Substitutional zinc on the indium site (next to 3 In and 6 La) in trigonal La3Co2In4 (P3) (site fraction 1/12) was studied in r2SCAN+SOC, where its substitution energy equals 0.29 eV.

D03 Fe3Ge was studied in r2SCAN+rVV10 (remark: doubtful: it includes the strain energy of another functional's geometry), where its formation energy equals -0.04 eV per atom.

The (110) surface plane of cubic Mn2IrAl (F-43m) (4.1 Å thin film) was studied in PBEsol+SOC, where its magnetic moment equals 2.10 μB per atom.

Within LDA, orthorhombic Cs2PdH2 (Pnnm) (remark: doubtful: it includes the strain energy of another functional's geometry) is found to have a formation energy of -0.30 eV per atom.

Substitutional lithium on the aluminum site (site 1 of 2) in D022 TaAl3 (site fraction 1/27) was studied in rev-vdW-DF2 (remark: doubtful: it includes the strain energy of another functional's geometry), where its substitution energy equals 0.63 eV.

Within r²SCAN, NiAs-type IrSn is found to have a density of states within about 0.2 eV of the Fermi level of 0.368 states/eV per atom and a mean Fermi velocity of 8.485 10⁵ m/s.

Within r2SCAN+rVV10, substitutional titanium on the antimony site (next to 6 Te) in trigonal GeSb4STe6 (P-3m1) (site fraction 1/16) is found to have a lattice constant a of 4.206 Å, a lattice constant c of 23.73 Å, a mean distance from the doped site to its 6 nearest neighbours of 2.872 Å and a change in volume per atom of -0.488 %.

Within MACE-MPA-0+D3(BJ) (machine-learned potential), HgZnO2 (R-3m) is found to have a volume of 13.8 Å³ per atom.

Within PBEsol, the (110) surface of MnFeAl2 (Cmcm) (8.1 Å film) is found to have a mean distance to the nearest neighbour of 2.469 Å, a distance between the film's outermost nuclei of 6.592 Å and a shortest distance between two atoms of 2.400 Å.

The (010) surface of Bi2S2Se (Immm) (13.8 Å film) was studied in HISS, where its calculated smallest direct gap equals 1.803 eV.

Within HSE06+D3(BJ), a neutral sulfur vacancy (site 2 of 4) in rhombohedral TaMoS4 (R3m) (calculated in a cell of 24 atoms) is found to have a density of states within about 0.4 eV of the Fermi level of 0.148 states/eV per atom.

Within MACE-MPA-0 (machine-learned potential), RbAuO (I4/mmm) is found to have a volume of 25.3 Å³ per atom.

A neutral indium vacancy (next to 6 Ag and 6 In) in trigonal Au3Ag7In2 (P3m1) (calculated in a cell of 48 atoms) was studied in HSE12s, where its density of states within about 0.4 eV of the Fermi level equals 0.257 states/eV per atom.

A nanosheet of monoclinic GeSbSe (C2/m) (2L) was studied in r2SCAN+D3(BJ), where its ionization energy equals 4.74 eV.

Within optB88-vdW, substitutional yttrium on the palladium site in L12 PdCu3 (site fraction 1/8) (remark: doubtful: it includes the strain energy of another functional's geometry) is found to have a substitution energy of 0.31 eV.

monoclinic Tl2HfBr2I4 (C2/m) was studied in PBEsol, where its calculated band gap equals 2.03 eV.